DFT results

formula	symmetry	method	result
Ti6Si2C	P-62m	MACE-MPA-0 (machine-learned potential)	bulk modulus B 142 GPa
BeCd<sub>3</sub>Se<sub>2</sub>Te<sub>2</sub>	No. 5	PBEsol	calculated density 5.725 g/cm^3; ⟨d<sub>NN</sub>⟩ 2.445 Å; lattice parameter a 13.34 Å; b-axis length 6.066 Å; c 6.047 Å; angle β between the conventional lattice vectors a and c 115.8 degrees